First-principles data

1. 4H-SiC, complex of a Si-site vacancy and a Mg substitutional on Si, Si_k–Si_k site pair, M(q = 0) = 0 μ_B, M(q = -1) = 1 μ_B, with the q = -1 state metastable: r²SCAN (remark: the same atoms are lower as another defect; the spin is unsure; may be a broken-symmetry spin state; from an extrapolated curve; such barriers missed their lab check, and real ones can be far lower) classical hole trapping barrier from configuration-coordinate potential energy curves, defect charge -1 before capture 0.65 eV
2. orthorhombic hafnium oxide HfO2 (Pca2_1, orthorhombic), C substitutional on O, O site with 4 Hf ligands, mean bond length 2.18 Å, net spin moment 0 μB when the charge is +6 and 1 μB when it is +5, metastable geometry at charge +6: HISS (remark: it has rearranged away from the named sites; one charge is never the lowest (negative U); an unsure charge correction; a lower structure may be missing; such barriers missed their lab check, and real ones can be far lower) classical hole trapping barrier from configuration-coordinate potential energy curves, defect charge +5 before capture 0.00 eV, ΔEb for h⁺ capture (Marcus), initial charge state +5 0.00 eV
3. anatase (TiO2), Fe substitutional on Ti, spin magnetic moments of 3 and 4 μB in charge states +1 and 0, respectively: HSE06 (remark: the same atoms are lower as another defect; the host also self-traps holes; such barriers missed their lab check, and real ones can be far lower) classical hole trapping barrier from configuration-coordinate potential energy curves, defect charge 0 before capture 0.00 eV, ΔEb for h⁺ capture (Marcus), initial charge state 0 0.00 eV
4. corundum (Al2O3), complex of an O-site vacancy and a C substitutional on Al, spin magnetic moments of 2 and 1 μB in charge states -1 and -2, respectively: HISS (remark: the same atoms are lower as another defect; it has rearranged away from the named sites; such barriers missed their lab check, and real ones can be far lower) electron capture barrier Eb (classical, CCD, initial charge state q = -1) 0.70 eV, Eb (Marcus), electron capture, q = -1 0.66 eV, classical hole trapping barrier from configuration-coordinate potential energy curves, defect charge -2 before capture 1.87 eV, ΔEb for h⁺ capture (Marcus), initial charge state -2 1.53 eV